Relaxed structures from a DFT study of gaseous Se(OH)(OtBu); name: (tert-butoxo)(hydroxo)selenium

They can include metastable forms and fragments. An ion may have rearranged or come apart. Learned potentials proposed many of the starting structures.

The neutral form of Se(OH)(OtBu) (4 C, 10 H, 2 O and 1 Se atoms, singlet), relaxed in ωB97X-D3(BJ):
17
pbc="F F F"
Se 0.592 -1.083 2.21
O 0.165 -2.721 1.637
H -0.631 -2.994 2.112
C 0.272 -0.845 -0.967
C -0.083 0.351 -0.086
C -1.314 1.078 -0.621
C 1.098 1.31 0.055
O -0.507 -0.098 1.239
H 1.146 -1.384 -0.572
H -0.571 -1.548 -1.022
H 0.514 -0.5 -1.985
H -2.168 0.387 -0.684
H -1.114 1.484 -1.625
H -1.588 1.909 0.046
H 0.832 2.15 0.714
H 1.382 1.714 -0.929
H 1.974 0.792 0.475

The cation of Se(OH)(OtBu) (4 C, 10 H, 2 O and 1 Se atoms, charge +1, doublet), relaxed in ωB97X-D3(BJ):
17
pbc="F F F"
Se 0.813 -1.146 2.003
O -0.099 -2.302 2.875
H -1.002 -2.414 2.514
C 0.389 -0.732 -1.363
C -0.034 0.24 -0.274
C -1.341 0.95 -0.577
C 1.075 1.192 0.146
O -0.399 -0.633 0.938
H 1.308 -1.275 -1.09
H -0.409 -1.457 -1.578
H 0.596 -0.166 -2.284
H -2.142 0.226 -0.786
H -1.202 1.577 -1.47
H -1.645 1.597 0.259
H 0.776 1.805 1.01
H 1.295 1.874 -0.688
H 2.02 0.663 0.366

The anion of Se(OH)(OtBu) (4 C, 10 H, 2 O and 1 Se atoms, charge -1, doublet), relaxed in ωB97X-D3(BJ):
17
pbc="F F F"
Se -1.827 -0.377 -1.714
O -3.079 -1.741 -2.435
H -3.922 -1.275 -2.476
C -0.03 -0.886 1.116
C 0.286 0.357 0.263
C 1.401 0.018 -0.744
C 0.764 1.493 1.185
O -0.866 0.821 -0.392
H 0.856 -1.235 1.677
H -0.834 -0.648 1.833
H -0.387 -1.7 0.466
H 1.631 0.909 -1.353
H 2.325 -0.313 -0.236
H 1.059 -0.778 -1.423
H 0.979 2.392 0.584
H -0.032 1.747 1.904
H 1.676 1.215 1.746
